Simulation summary

crystal, symmetry, case, theory, remark, result
polar orthorhombic (Pca21) HfO₂ with Ca on 3.12% of the cation sites and compensating vacancies on 1.56% of the O sites, -, "uniform switching with polar-spacer interchange, (111) film, ε_biax = 0%, one quasirandom Hf₃₁CaO₆₃ cell", GGA-PBEsol, the same calculation in r2SCAN+rVV10 missed its lab check; another path to the same state is lower; real films switch at far lower fields, "intrinsic E_c from the steepest slope of the path (forward) 14.7 MV/cm; E_c,int from the path's maximum slope, backward direction 12.6 MV/cm"
Ru(101̄1) with adsorbed CHOH, -, -, rev-vdW-DF2, "some starts fell apart, so it may be short-lived", q_Bader(ads) -0.39 e; ΔΦ upon adsorption (1 adsorbate per 0.93 nm²) -0.41 eV; upper end of the adsorbate's harmonic vibrational spectrum 3510 cm⁻¹
"fluorinated wz-ZnO(101̄0), 11.9 F nm⁻²", -, "reaction Zn* + 2 F* + Sn(acac)2(g) → Zn vacancy + ZnF(acac)(g) + SnF(acac)(g) at a top Zn atom (originally bonded to 4 F and 1 O), surface area of 1.34 nm² per cell", rev-vdW-DF2//r2SCAN+rVV10, "r2SCAN+rVV10 missed its lab check on which materials etch; the surface is metastable, as it has a lower form", overall ΔE per removed atom 1.57 eV
solution-phase reaction H₂O + Si(OH)₃(OBF₂) → BF₂(OH) + Si(OH)₄ (solvent: water), -, "non-ionized species at 1 mol·L⁻¹ in pure water, solvent not modeled explicitly", PBE0-D3(BJ)/SMD//B3LYP-D4, checked against only a few measurements, Gibbs free energy of reaction at 25 °C -16.2 kJ/mol
"Al-terminated C15 Al2Ca(100) with a flat, clean surface", -, minimal surface repeat unit, LAK + Boltzmann transport, the same calculation in r2SCAN missed its lab check on pure metals, "surface diffuseness 1 − p (0 = fully specular) 0.466; surface-scattering contribution to the resistivity–thickness product per surface, thick-film limit, averaged over current directions 11.08 μΩ cm nm; excess resistivity–thickness product per surface in the thick-film limit, along the less resistive of two orthogonal in-plane directions 6.05 μΩ cm nm; thick-film (ρ − ρ_bulk)·d per surface for current along the more resistive of two perpendicular in-plane axes 16.09 μΩ cm nm; unrelaxed 1 − p, with p the Fuchs specularity parameter (0 for specular reflection) 0.484; slope of film resistivity versus inverse thickness per surface, thick-film limit, if surface scattering were fully diffuse 23.80 μΩ cm nm"
"Ti-substituted ZnO (P63mc, Zn-site dopant fraction 6.25%, dopant concentration 2.6×10²¹ cm⁻³)", -, "periodically doped with neutral impurities, r2SCAN cell parameters from before doping, excluding SOC", r²SCAN, the same calculation in HSE06 missed its lab check, computed doping-induced band gap change between the host-like band edges 0.017 eV
"SiCl₄ on GaN(0001), top Ga atoms three-quarters NH₂-terminated and one-quarter NH₃-terminated", -, "adsorbed as the whole molecule, 0.95 per square nanometre", RPA+rSE@PBEsol//r2SCAN+rVV10, "not checked against measurements; the slab has an unscreened polarization field; at best metastable, as a reacted form is lower in r2SCAN+rVV10", binding energy to the surface (negative if bound) -0.36 eV
amorphous HfO2 with 6.7 OH per nm², -, "HfCl4 adsorbed on a full inhibitor layer of bis(dimethylamino)dimethylsilane (bound by SiMe2(NMe2)2 + H* → SiC4H12N* + C2H7N; 1.7 per nm²), less one molecule per cell,, 1.19 nm² cell, gas at 10 Pa", transition-state theory on optB88-vdW//r2SCAN+rVV10, not checked against measurements; one patch of a glass that a learned potential made; with estimated vibrations, "log10 of the equilibrium site occupancy (fraction of sites) by the intact molecule at 250 °C, neglecting reactions 0.0"
amorphous 1:1:2 indium-gallium-zinc oxide, -, "18 Ga atoms, sample 3, generated by quenching, no defect introduced", r²SCAN, not checked against measurements; a learned potential made the glass, "initial-state ΔBE(Ga 1s), avg. of the 13 atoms bonded to 4 O vs. avg. of all Ga 0.03 eV; initial-state ΔBE(Ga 1s), avg. of the 5 atoms bonded to 5 O vs. avg. of all Ga -0.08 eV"
K atom dissolved interstitially in amorphous TiO₂, -, Fermi energy at midgap, r2SCAN+rVV10 on r2SCAN geometries, not checked against measurements; a learned potential made the glass, thermodynamically stable charge state 1 e
one antimony atom on an unsupported 1H-MoS₂ monolayer with a pair of sulfur vacancies stacked directly above one another in the two faces, -, -, r2SCAN+rVV10, not checked against measurements, "permeation barrier across the sheet, referenced to the landing site 3.57 eV"
amorphous InGaZnO4 with 6.9 OH per nm², -, "Ta atom (bonded to 5 Cl, and to O of the surface) of intact adsorbed TaCl5, coverage 0.86 per nm²", r2SCAN ΔSCF on r2SCAN+rVV10 geometries, "its lab check passed, but had no case like this; one small patch, and a learned potential made the glass; the surface is metastable, as it has a lower form; its calibration, in a metal, may not carry over; at best metastable, as a reacted form is lower; a bond of the surface opens; less sure, as electrons probably drifted into a level that the hole pulls down; less sure for a transition metal in a compound", "Ta 4f7/2 BE (vs. E_vac of the adsorbate-free surface, one-point calibration to experiment) 31.36 eV"
interstitial molecular O₂ in amorphous In-Ga-Zn-O with In:Ga:Zn of 3:1:1, -, "cavity-adjacent position occupied in the 0 charge state by spin-triplet O₂, both O atoms uncoordinated by metal", r²SCAN, "a learned potential made the glass; not checked against measurements, and a related check on crystals missed; one site in one model", (0/-2) charge transition level below the CBM -0.08 eV; (0/-1) charge transition level below the CBM -0.22 eV; (-1/-2) charge transition level below the CBM 0.05 eV
reaction CHCHCHCHC* → CHCHCHC* + CH* on Ru/Si-terminated CsCl-type RuSi(110), -, -, harmonic transition-state theory on rev-vdW-DF2, this method missed its lab check on barriers; the surface itself rearranges, log10 k_fwd (s⁻¹) at 200 °C 1.1; log10 k_fwd (s⁻¹) at 300 °C 3.1; log10 k_fwd (s⁻¹) at 400 °C 4.6
BN, F-43m, "O on N's site next to a vacancy of N, charge 0, atom: O with 3 B at 1.52 to 1.53 Å, part of the defect", HSE06 ΔSCF on r2SCAN geometries, such values missed their lab check, O 1s XPS chemical shift vs. O on the N site (q = +1) -1.69 eV
gas-phase ion-pair formation e⁻ + SiEt(NMe2)2 → SiEt(NMe2)⁺ + NMe2⁻ + e⁻, -, -, r2SCAN-D4//ωB97X-D3(BJ), not checked against measurements, 0 K thermochemical threshold energy 9.08 eV